DFT results

## rock-salt MgO supercell with 8 of its 16 Mg atoms replaced by Be, energetically preferred among sampled configurations, mechanically free
HSE06 on r2SCAN+rVV10 geometries results
remark: not checked against measurements; the rock-salt cell is probably only metastable; the rock-salt cell is far from its ideal form
energy with respect to 0.5 rock-salt MgO + 0.5 wurtzite BeO: 391.8 meV per formula unit